First-principles data

orthorhombic tantalum niobium tungsten carbide (TaNbWC<sub>3</sub>) (space group Imm2, #44); DFT (PBE); enthalpy of formation -0.4 eV atom⁻¹
tetragonal lead tin oxide (PbSnO<sub>2</sub>) (space group P4mm, #99), free-standing 2D crystal, 1 layer thick; rev-vdW-DF2; enthalpy of formation -1.3 eV atom⁻¹
Co2NiSi6 (space group I4/mmm); DFT (PBEsol) (remark: doubtful: it includes the strain energy of another functional's geometry); enthalpy of formation -0.5 eV atom⁻¹
ScBiSSeTe, free-standing 2D crystal; DFT (PBE) (remark: doubtful: it includes the strain energy of another functional's geometry); enthalpy of formation -0.9 eV atom⁻¹